Simulation summary

Task: estimate the PBE result for Ru2Co3Ni3 (P-4m2).
Answer: volume 11.8 Å³/atom

Q: What does PBE give for Ga₃Nb (I4/mmm)?
A: The density of states within about 0.4 eV of the Fermi level is 0.212 states/eV per atom.

Task: estimate the PBE+D3(BJ) result for PtPdTe2Se2 (Pm).
Answer: mean distance from Se to its 3 nearest neighbours 2.588 Å

Task: estimate the PBE result for Fe₂PtNi (P4/mmm) (superlattice period 4 + 4).
Answer: density of states within about 0.4 eV of the Fermi level 0.844 states/eV per atom, spin polarisation near the Fermi level -51.29 % and largest spin moment on one atom 2.857 μB